Computed values

crystal, symmetry, method, remark, formation energy [eV per atom], experiment
V₃Ni₃As₂, #5, DFT-PBE, -, -0.28, -
Cs₂Cd₃As₂Se, #191, PBE+D3, doubtful: it includes the strain energy of another functional's geometry, 0.12, -
PtOS, #156, DFT-PBE, doubtful: it includes the strain energy of another functional's geometry, -0.35, -
HfSiO4, I-4m2, DFT-PBE, -, -2.98, "HfSiO4 (hafnon (zircon structure), I41/amd): formation enthalpy -2050.6 kJ/mol (298 K, drop solution calorimetry)"
HfZrTi₂Si₄, #6, vdW-DF, -, -0.67, -
AlBNSb, #156, DFT-PBEsol, -, -0.22, -
Nb2Sn2S5Se3, Cm, DFT (LDA), -, -0.75, -
InGa₅N₆, #146, DFT (r2SCAN), doubtful: it includes the strain energy of another functional's geometry, -0.50, -